DFT results

Q: What does r2SCAN+rVV10 give for a neutral Co vacancy (12-fold site) in Co$_{9}$B$_{2}$Si$_{4}$ [I$\bar{4}$2m] (pure-element reservoirs, 30-atom supercell) (remark: doubtful: it includes the strain energy of another functional's geometry)?
A: The ΔE$_{f}$ is 1.6 eV.

Q: What does LDA give for a neutral N vacancy (next to 2 Al and 2 Ga) in Ga$_{4}$Al$_{2}$N$_{3}$P$_{3}$ [P2] (pure-element reservoirs, 24-atom supercell) (remark: doubtful: it includes the strain energy of another functional's geometry)?
A: The ΔE$_{f}$ is 3.0 eV.

Q: What does r2SCAN+rVV10 give for a neutral Se vacancy (site 1 of 3) in In$_{4}$Ga$_{2}$Te$_{3}$Se$_{3}$ [P3m1] (pure-element reservoirs, 36-atom supercell)?
A: The ΔE$_{f}$ is 2.9 eV.

Q: What does PBEsol+D3 give for neutral Ga on the In site (next to 1 Ga and 3 Se) in InGa$_{2}$AlSe$_{4}$ [P3m1] (pure-element reservoirs, 48-atom supercell) (remark: doubtful: it includes the strain energy of another functional's geometry)?
A: The ΔE$_{f}$ is -0.3 eV.

Q: What does r2SCAN give for a neutral Se vacancy (site 4 of 4) in Cd$_{5}$HgSe$_{4}$Te$_{2}$ [Cm] (pure-element reservoirs, 36-atom supercell)?
A: The ΔE$_{f}$ is 2.9 eV.

Task: estimate the LDA result for a neutral In vacancy in InN [I4/mmm] (under -2.4% of biaxial strain in the (001) plane, 32-atom cell, In-rich) (remark: doubtful: it includes the strain energy of another functional's geometry).
Answer: ΔE$_{f}$ 4.0 eV

Task: estimate the r2SCAN result for a neutral Ag-on-Al antisite in Zr2AgAl2 [P4/mbm] (40-atom cell, from the pure elements).
Answer: ΔE$_{f}$ 1.3 eV

Q: What does r2SCAN+D3(BJ)-ATM give for the neutral Y self-interstitial in Y$_{3}$AlO$_{6}$ [R$\bar{3}$] (pure-element reservoirs, 40-atom supercell)?
A: The ΔE$_{f}$ is 5.4 eV.

Task: estimate the mBEEF result for a neutral N vacancy (site 2 of 2) in Sc$_{5}$GaN$_{6}$ [C2/m] (pure-element reservoirs, 36-atom supercell) (remark: doubtful: it includes the strain energy of another functional's geometry).
Answer: ΔE$_{f}$ 3.6 eV

Q: What does MACE-MPA-0 (machine-learned potential) give for a neutral N vacancy (site 1 of 3) in In4N3P [Pm] (32-atom cell, from the pure elements)?
A: The ΔE$_{f}$ is 0.8 eV.

Task: estimate the PBEsol result for the neutral Cs self-interstitial in Cs$_{3}$PS$_{3}$ [R3m] (pure-element reservoirs, 56-atom supercell).
Answer: ΔE$_{f}$ 2.0 eV

Q: What does PBEsol give for a neutral H vacancy in K$_{2}$NaRhH$_{6}$ [P$\bar{3}$m1] (pure-element reservoirs, 30-atom supercell)?
A: The ΔE$_{f}$ is 1.5 eV.

Task: estimate the r2SCAN+D3(BJ)-ATM result for a neutral Cd vacancy in LaAgCdP$_{2}$ [P3m1] (pure-element reservoirs, 45-atom supercell).
Answer: ΔE$_{f}$ 2.3 eV

Task: estimate the rev-vdW-DF2 result for neutral Sn on the Si site (site 1 of 3) in SnSi$_{7}$Ge$_{8}$ [P3m1] (pure-element reservoirs, 32-atom supercell) (remark: doubtful: it includes the strain energy of another functional's geometry).
Answer: ΔE$_{f}$ 0.4 eV

Q: What does MS-PBEl give for a neutral Ge-on-Al antisite in Hf4AlGe7 [C2] (48-atom cell, from the pure elements) (remark: doubtful: it includes the strain energy of another functional's geometry)?
A: The ΔE$_{f}$ is 0.2 eV.

Task: estimate the vdW-DF-cx result for neutral S on the Se site (site 3 of 3) in CdZn$_{5}$S$_{3}$Se$_{3}$ [Cm] (pure-element reservoirs, 36-atom supercell) (remark: doubtful: it includes the strain energy of another functional's geometry).
Answer: ΔE$_{f}$ -0.4 eV

Task: estimate the HSE06 result for a neutral S-on-Te antisite (site 2 of 3) in Zn6SSe2Te3 [Cm] (24-atom cell, from the pure elements).
Answer: ΔE$_{f}$ -0.6 eV

Q: What does PET-OMAD-S (machine-learned potential) give for neutral W on the Rh site (next to 12 Rh) in WRh$_{7}$ [Fm$\bar{3}$m] (32-atom supercell, Rh-rich conditions)?
A: The ΔE$_{f}$ is -0.2 eV.

Q: What does MS0 give for a neutral Ir vacancy (next to 2 Ir and 10 Ni) in Ir$_{3}$Ni$_{5}$ [Cmmm] (32-atom supercell, Ni-rich conditions) (remark: doubtful: it includes the strain energy of another functional's geometry)?
A: The ΔE$_{f}$ is 2.1 eV.

Q: What does PBEsol give for a neutral Zn vacancy in Ag$_{2}$ZnAsS$_{4}$ [I$\bar{4}$] (pure-element reservoirs, 32-atom supercell)?
A: The ΔE$_{f}$ is 1.2 eV.

Q: What does PET-OMat-S (machine-learned potential) give for neutral P on the Al site (next to 1 As and 3 P) in Ga$_{3}$Al$_{3}$P$_{5}$As [P2] (pure-element reservoirs, 24-atom supercell)?
A: The ΔE$_{f}$ is 2.8 eV.

Q: What does LDA give for a neutral Zn vacancy (site 3 of 3) in ScZn$_{3}$GaO$_{6}$ [R3m] (pure-element reservoirs, 33-atom supercell) (remark: doubtful: it includes the strain energy of another functional's geometry)?
A: The ΔE$_{f}$ is 6.5 eV.

Q: What does rVV10 give for a neutral Nb-on-Co antisite in NbCoAl5 [P4/mmm] (28-atom cell, from the pure elements)?
A: The ΔE$_{f}$ is 3.4 eV.

Task: estimate the MACE-MPA-0 (machine-learned potential) result for the neutral O self-interstitial in LaCuO$_{3}$ [Imma] (pure-element reservoirs, 40-atom supercell).
Answer: ΔE$_{f}$ 3.0 eV

Q: What does optB88-vdW give for a neutral O interstitial in TaCr3Al2C2 [P3m1] (32-atom cell, from the pure elements) (remark: doubtful: it includes the strain energy of another functional's geometry)?
A: The ΔE$_{f}$ is -2.6 eV.

Q: What does HSE06 give for neutral Ge on the Ga site in LaZn$_{2}$GaGe [P4/nmm] (pure-element reservoirs, 40-atom supercell) (remark: doubtful: it includes the strain energy of another functional's geometry)?
A: The ΔE$_{f}$ is 0.4 eV.

Task: estimate the PET-OMAD-S (machine-learned potential) result for a neutral S vacancy (5-fold site) in Sc$_{6}$ZrS$_{8}$ [Fm$\bar{3}$m] (pure-element reservoirs, 30-atom supercell).
Answer: ΔE$_{f}$ 4.1 eV

Q: What does AM05 give for a neutral O vacancy (next to 3 In and 1 Mg) in MgCdIn4O8 [R3m] (28-atom cell, from the pure elements) (remark: doubtful: it includes the strain energy of another functional's geometry)?
A: The ΔE$_{f}$ is 4.3 eV.

Q: What does HSE06 give for a neutral Mg vacancy in MgZn$_{3}$O$_{4}$ [I4/mmm] (pure-element reservoirs, 40-atom supercell) (remark: doubtful: it includes the strain energy of another functional's geometry)?
A: The ΔE$_{f}$ is 8.9 eV.

Task: estimate the SCAN result for neutral Nb on the Ir site (next to 11 Ir and 1 Nb) in NbIr$_{8}$ [I4/mmm] (27-atom supercell, Nb-rich conditions) (remark: doubtful: it includes the strain energy of another functional's geometry).
Answer: ΔE$_{f}$ -1.8 eV

Task: estimate the PBEsol result for a neutral O interstitial in Ni6Zn2C [P4/mmm] (36-atom cell, from the pure elements).
Answer: ΔE$_{f}$ 0.6 eV

Q: What does r2SCAN give for a neutral Se vacancy (next to 3 Hg and 1 Mg) in MgHgSe2 [Pmn21] (32-atom cell, from the pure elements)?
A: The ΔE$_{f}$ is 2.0 eV.